{"formula": "RuAsO4", "sg": "I41md", "case": "hydrogen replacing oxygen (H_{O}) (next to 2 As and 1 Ru), 1 in 16", "xc": "r²SCAN+D3(BJ)-ATM", "ΔE_sub [eV]": 2.9}
{"formula": "Ba2Mg4Sn3Ge", "sg": "C222", "case": "Cd substituting for Mg (site 3 of 3), 1 in 12", "xc": "HSE06", "ΔE_sub [eV]": 0.2}
{"formula": "Ag3Cu2", "sg": "P4/mmm", "case": "palladium replacing silver (Pd_{Ag}) (next to 12 Ag), 1 in 24", "xc": "MACE-MPA-0 (machine-learned potential)", "ΔE_sub [eV]": -0.2}
{"formula": "NbO", "sg": "Pm-3m", "case": "sulfur replacing oxygen (S_{O}), 1 in 12", "xc": "r2SCAN", "ΔE_sub [eV]": 4.2}